First-principles data

Task: estimate the MACE-MPA-0 (machine-learned potential) result for lacunar spinel Mo4AlS8 (F-43m) (biaxially strained by +1.5% in the (001) plane, cell otherwise fixed).
Answer: energy relative to the unstrained structure 5.657 meV per atom and mean biaxial stress (tension positive) 3.205 GPa